Calculated properties

compound; space group; functional; remark; energy of mixing from TiZrBi and TiZrSb in the I4/mmm structure [meV/atom]
Ti2Zr2BiSb; Cmcm; r2SCAN+SOC; doubtful: the cell and its end members may not have kept one structure; 4.597
Ti4Zr4BiSb3; Amm2; HSEsol; doubtful: the cell and its end members may not have kept one structure; 2.085
Ti4Zr4Bi3Sb; Amm2; DFT (PBEsol); doubtful: the cell and its end members may not have kept one structure; 3.310